Computed values

## germanium dioxide (GeO2) (#87)
HSE06 results
formation energy per atom: -1.7 eV per atom
experiment: GeO2 (phase not stated): formation enthalpy = -580 kJ/mol (298 K)

## SbAsTe3 (#12)
r²SCAN+rVV10 results
formation energy per atom: -0.1 eV per atom